Computed values

crystal  case  theory  remark  peak energy of the proposed reaction pathway with respect to the gaseous reactant [eV]
reaction MoH2Cp2* → MoHCp2* + H* on Mo(321) precovered with 10.8 O per nm²  1.67 nm² cell  r²SCAN+rVV10//rev-vdW-DF2  the same calculation in rev-vdW-DF2 missed its lab check on clean surfaces' barriers; no saddle, as the path falls straight to the products; the top lies below the separated reactants or products  -1.90
RuO4* dissociating into RuO3* and O* on Ru/Si-terminated RuSi (CsCl type) (110) precovered with 7.2 CH3 per square nanometre  0.97 nm² cell  r²SCAN+rVV10//rev-vdW-DF2  the same calculation in rev-vdW-DF2 missed its lab check on clean surfaces' barriers; the surface itself rearranges; no saddle, and the path may rise further  -4.85